- Na2HgSiSe3Te (Cm): rMS-RPBEl (remark: doubtful: it includes the strain energy of another functional's geometry) formation energy -0.58 eV per atom